DFT results

When the (0001) surface plane of Bi4SnS7 (space group P-3m1, no. 164) (terminated by S over Bi, S and Bi and, on the other side, terminated by S over Bi, S and Sn) is calculated with r²SCAN+rVV10, the mean surface energy γ is 0.14 J m-2, the E_cleav is 17.9 meV/Å² and the mean direction-averaged surface stress (tensile positive) is 0.1 N/m.

We ran r²SCAN+rVV10 on the (21-30) surface plane of wurtzite InSb (space group P6_3mc, no. 186) (terminated by InSb over InSb) and found that its calculated surface bandgap Eg is 0.13 eV.

When a Te-on-Cd antisite defect in CdZn3Te4 (space group P-43m, no. 215) is calculated with r²SCAN+rVV10 with HSE06 band edges (remark: further charges may be stable), the ZPL energy for hole capture by the -2 charge state is 1.41 eV, the relaxation energy for hole capture in charge state -2 is 0.32 eV, the ⟨ħω⟩ (h⁺ capture, initial q = -2) is 14 meV, the lower bound on the HR factor for hole capture at charge -2 is 23.1, the classical nonradiative hole-trapping barrier (defect charge -2 before capture) is 0.92 eV and the PL peak position for radiative hole capture by the -2 charge state is 1.09 eV.

When the H interstitial in natrotantite (Na2Ta4O11) (in the growth that favours it most) is calculated with r²SCAN with HSE06 band edges, the charge-state +1 formation energy (EF at the VB maximum) is -2.23 eV and the charge-state -1 formation energy (EF at the VB maximum) is 6.00 eV.

We ran r2SCAN on a neutral Al vacancy in TiAl3 (space group I4/mmm, no. 139) (site 4e at 0 0 0.44, Al-rich) and found that its formation energy before geometry optimization is 2.09 eV and its net moment change is 0.0 μB.

When Pb on the Bi site in BiB3O6 (space group Pca2_1, no. 29) is calculated with r²SCAN with HSE06 band edges, the number of unpaired spins in charge state +1 is 0.00, the number of unpaired spins in charge state 0 is 1 and the number of unpaired spins in charge state -1 is 0.00.

When NbP2Se6 (space group P1, no. 1) is calculated with r²SCAN+rVV10, the M_tot (monolayer) is 1 μB per formula unit, the monolayer thickness excluding van der Waals radii is 3.45 angstrom, the interlayer distance in the bulk crystal is 6.56 angstrom and the shortest interlayer contact is 3.77 angstrom.

When a randomly mixed alloy of CdSe0.977O0.023 (space group P6_3mc, no. 186) is calculated with r²SCAN+rVV10, the mean nearest-neighbor Cd–Se bond distance is 2.64 angstrom and the mean nearest-neighbor Cd–O bond distance is 2.24 angstrom.

We ran r2SCAN on the (101) surface of RuAl2 (space group I4/mmm) (ending in Al over Ru) and found that its surface energy is 2.47 J m-2.

When the (011) surface of Rb2VO(P2O7) (space group P212121) (ending in O (out of 3 O) over 2 O (out of 3 O) and RbO) is calculated with r²SCAN+U, the surface relaxation Δz of the outer O atoms (relative to the slab center, outward positive) is -1.92 angstrom.

When the Sc–Sc complex (Sc_Mg–Sc_Mg) in rock-salt MgO is calculated with HSE06, the binding energy of the complex ((Sc_Mg-Sc_Mg)^2+ formed from Sc_Mg^+ + Sc_Mg^+, > 0 is attractive) is -0.49 eV, the binding energy of the complex ((Sc_Mg-Sc_Mg)^+ formed from Sc_Mg^0 + Sc_Mg^+, > 0 is attractive) is 0.66 eV and the binding energy of the complex ((Sc_Mg-Sc_Mg)^0 formed from Sc_Mg^0 + Sc_Mg^0, > 0 is attractive) is 0.87 eV.

When SnO2 (space group Pbcn, no. 60) is calculated with r2SCAN, the formation enthalpy is -1.86 eV/atom. As measured, SnO2 (P42/mnm) has a formation enthalpy of -138 kcal/mol (298 K).

When Fe on the Be site in wurtzite BeTe is calculated with r²SCAN with HSE06 band edges, the ZPL energy for hole capture by the -1 charge state is 1.61 eV, the relaxation energy for hole capture in charge state -1 is 0.10 eV, the PL peak position for radiative hole capture by the -1 charge state is 1.51 eV and the PL FWHM (300 K, hole capture, initial charge -1) is 0.17 eV.

We ran r²SCAN+rVV10 with HSE06 band edges on P on the Si site in orthorhombic SiSe2 and found that its PL band width W(300 K) for electron capture by the +1 state is 0.35 eV.

When a self-trapped hole in Sr(OH)2 (space group Pnma) is calculated with r2SCAN, the self-trapping energy EST is 1.03 eV, the energy level above the valence band maximum is 2.77 eV, the distortion energy E_dist is 1.74 eV and the migration barrier is 0.35 eV.

When In on Sn's site in Ba13Sn8Si6As22 (space group I-42m) is calculated with DD-RSH-CAM, the trap level Et − Ev (+/0) is 0.23 eV, the donor ionization energy (+/0) is 0.94 eV, the acceptor ionization energy (0/-) is 0.47 eV and the trap depth Ec − Et (0/-) is 0.70 eV.

We ran HSE06 on the H interstitial in MgCd4S5 (space group R3m, no. 160) and found that its trap level Et − Ev (+/-) is 1.96 eV and its trap depth Ec − Et (+/-) is 0.43 eV.

We ran r²SCAN with HSE06 band edges on Cl on the O site in ilmenite MgTiO3 (remark: further charges may be stable) and found that its PL FWHM (300 K, hole capture, initial charge 0) is 0.67 eV.

We ran r²SCAN with HSE06 band edges on Tb on the Cu site in Cu3NbSe2S2 (space group Cmm2, no. 35) (site 4c at 0.25 0.25 0.48, in the growth that favours it most) (remark: further charges may be stable) and found that its charge-state +2 formation energy (EF at the VB maximum) is 1.23 eV, its charge-state +1 formation energy (EF at the VB maximum) is 2.13 eV and its charge-state 0 formation energy (EF at the VB maximum) is 3.79 eV.

When hole self-trapping in C14H10Br2Cu2N4 (space group C2/c, no. 15) is calculated with r²SCAN+rVV10, the self-trapping energy EST is 0.04 eV, the energy level above the valence band maximum is 0.13 eV and the distortion energy E_dist is 0.09 eV.

We ran r²SCAN with HSE06 band edges on In on the Ca site in cotunnite-type CaH2 (in the growth that favours it most) (remark: further charges may be stable) and found that its charge-state +1 formation energy (EF at the VB maximum) is 1.41 eV, its charge-state 0 formation energy (EF at the VB maximum) is 3.93 eV and its charge-state -1 formation energy (EF at the VB maximum) is 6.26 eV.

When F vacancy in LiSbF6 (space group R-3) is calculated with r²SCAN with HSE06 band edges, the ZPL energy for hole capture by the 0 charge state is 4.54 eV, the relaxation energy for hole capture in charge state 0 is 2.12 eV, the ⟨ħω⟩ (h⁺ capture, initial q = 0) is 48 meV, the lower bound on the HR factor for hole capture at charge 0 is 44.6, the classical nonradiative hole-trapping barrier (defect charge 0 before capture) is 0.69 eV and the PL peak position for radiative hole capture by the 0 charge state is 2.42 eV.

We ran r²SCAN with HSE06 band edges on Cl on the O site in Na5Pr4Si4O16F (space group I-4, no. 82) (site 8g at 0.11 0.38 0.03, in the growth that favours it most) and found that its formation energy ΔEf with the Fermi level at the center of the bandgap is 1.09 eV.

We ran r2SCAN on a neutral O vacancy in monoclinic GaAlO3 (space group C2/m) (site 4i at 0.5 0 0.24, O-rich) and found that its formation energy E_f is 4.43 eV.